DFT results

| formula | space group | case | theory | WF [eV] |
|---|---|---|---|---|
| CrVGeC | P3̄m1, #164 | (101̄0) facet | DFT-r2SCAN | 4.24 |
| IrSr₃ | Cmcm, #63 | (041) facet | r2SCAN+rVV10 | 2.79 |
| Cr₂VC | Cmcm, #63 | (010) facet, no spin | DFT-r2SCAN | 4.54 |
| Al₂BaSi₂ | Pnma, #62 | (001) facet | DFT-r2SCAN | 2.92 |
| Pd₂Ca₂Sb | Fdd2, #43 | (130) facet | DFT-r2SCAN | 3.41 |
| CuMg₃Sc₄ | P4/mmm, #123 | (110) facet | DFT-PBEsol | 3.50 |
| OsReNb₂ | Fm3̄m, #225 | (110) facet | DFT-r2SCAN | 4.48 |
| InLu₂ | P6₃/mmc, #194 | (112̄0) facet | DFT-r2SCAN | 3.49 |
| InRhMg₃ | Cmcm, #63 | (010) facet | DFT-r2SCAN | 3.64 |
| Sn₃InNb₁₂ | Pmmm, #47 | (111) facet | DFT-r2SCAN | 3.90 |
| D019 SnNi₃ | - | (112̄0) facet, no spin | DFT-PBEsol | 4.37 |
| S-Al₂CuMg | - | (170) facet | DFT-r2SCAN | 3.82 |
| Be₃Pd | I4/mmm, #139 | (112) facet | DFT-r2SCAN | 5.09 |
| NaCl-type SnAs | - | (100) facet | r2SCAN+rVV10 | 4.30 |
| TlTh₂ | I4/mcm, #140 | (211) facet | DFT-PBEsol | 3.66 |
| HoRhSn | P-62m | (10-10) surface | DFT-r2SCAN | 3.63 |
| ordered Zr₀.₅Ti₀.₅Si | Pmn2₁, #31 | (120) facet | DFT-r2SCAN | 4.25 |
| L12 Ni₃Ge | - | (110) facet, no spin | DFT-PBEsol | 4.77 |
| PtCo₄ | I4/m, #87 | (100) facet | r2SCAN+rVV10 | 4.47 |
| WNbO₅ | P1̄, #2 | (11̄0) facet | r2SCAN+U | 5.80 |
| Be₂AgTi₂ | P4/mbm, #127 | (221) facet | DFT-r2SCAN | 3.90 |
| MgTi4N5 | Immm | (010) surface | DFT-r2SCAN | 2.75 |
| Gd3AlO | Pm-3m | (111) surface | r2SCAN+rVV10 | 3.64 |
| In₈Ag₃Ca₃ | Immm, #71 | (123) facet | DFT-r2SCAN | 3.93 |
| Sc₅As₄Se | Immm, #71 | (010) facet | r2SCAN+rVV10 | 3.79 |
| RuHf₈Te₆ | Pmmn, #59 | (012) facet | DFT-r2SCAN | 3.68 |
| Ir₇Ru₃ | C2/m, #12 | (510) facet | DFT-r2SCAN | 5.35 |
| NbRhSi | Pnma | (112) surface | r2SCAN+rVV10 | 4.67 |
| Hf₃C₂O | C2/m, #12 | (102̄) facet | r2SCAN+rVV10 | 2.61 |
| Ni₃B | Pnma, #62 | (010) facet, no spin | DFT-PBEsol | 4.43 |
| W₃V₄ | I4/mmm, #139 | (112) facet | DFT-r2SCAN | 4.56 |
| Co₃LaSi₂ | Imma, #74 | (101) facet, no spin | DFT-r2SCAN | 3.86 |